| crystal | symmetry | method | remark | energy of formation [eV/atom] |
|---|---|---|---|---|
| Cs2ZnSi | Cmcm, no. 63 | DFT (PBEsol) | - | -0.02 |
| rhombohedral PdMg$_{3}$Ca$_{2}$ | No. 166 | PET-OMat-S (machine-learned potential) | - | -0.31 |
| monoclinic scandium sesquitelluride (Sc$_{2}$Te$_{3}$) | No. 11 | HSE06 hybrid DFT | - | -1.46 |
| monoclinic ZnAgCuSiS$_{4}$ | No. 7 | DFT (PBEsol) | - | -0.54 |
| cubic RuCaSr$_{2}$O$_{6}$ | No. 225 | DFT-LDA | not the ground state; doubtful | -2.64 |
| tetragonal NbTiGe | No. 139 | HSE06 hybrid DFT | doubtful: it includes the strain energy of another functional's geometry | -0.61 |
| ZrSnO4 | C2/c | SevenNet-0 (machine-learned potential) | - | -2.47 |
| orthorhombic ZnZr$_{2}$Si | No. 38 | DFT (PBEsol) | - | -0.67 |
| Au2In2Bi | Cmc21 | N12 | doubtful: it includes the strain energy of another functional's geometry | -0.09 |
| tetragonal plutonium ditelluride (PuTe$_{2}$) | No. 129 | r2SCAN meta-GGA | doubtful: it includes the strain energy of another functional's geometry | -1.24 |
| tetragonal In$_{2}$ZnLa$_{3}$ | No. 123 | r²SCAN+rVV10+SOC | doubtful: it includes the strain energy of another functional's geometry | -0.54 |
| delta-Al$_{3}$Pd$_{2}$ | - | HSE06 hybrid DFT | doubtful: it includes the strain energy of another functional's geometry | -0.93 |